{"formula": "trigonal InSiS3", "sg": "P-31m", "xc": "r²SCAN+D3(BJ)", "lowest optical phonon frequency at Γ (imaginary shown as negative) [cm⁻¹]": 58.48}
{"formula": "wurtzite indium nitride", "case": "[1-100], [11-20] shear strain component = +1.8%", "xc": "revM06", "calculated band gap [eV]": 2.2, "observed": "unstrained InN (wurtzite, P63mc): band gap 0.7 eV (298 K, approximate)"}
{"formula": "orthorhombic strontium stannate (SrSnO3)", "sg": "Imma", "xc": "vdW-DF-cx", "calculated band gap [eV]": 1.5, "observed": "SrSnO3 (Pnma): band gap 3.93 eV"}
{"formula": "orthorhombic barium orthogermanate (Ba2GeO4)", "sg": "Fddd", "case": "cell parameters taken from Ba2SiO4", "xc": "HSE", "calculated minimum direct energy gap [eV]": 5.564}
{"formula": "tetragonal CuCaAsN", "sg": "P4/nmm", "xc": "HSE03", "volume [Å³ per atom]": 16}
{"formula": "tetragonal SnPb2CaTe4", "sg": "P4/mmm", "case": "+2.4% (001) biaxial strain", "xc": "r²SCAN", "remark": "doubtful", "ε∞ (isotropic average)": 18.53, "mean long-wavelength refractive index": 4.305}
{"formula": "Mo4InC2As", "sg": "P-6m2", "xc": "PET-OMAD-S (machine-learned potential)", "ΔHf [eV atom⁻¹]": -0.1}
{"formula": "orthorhombic Co2NiFeGe8", "sg": "Immm", "xc": "LDA", "density of states within about 0.4 eV of the Fermi energy [states/eV per atom]": 0.454}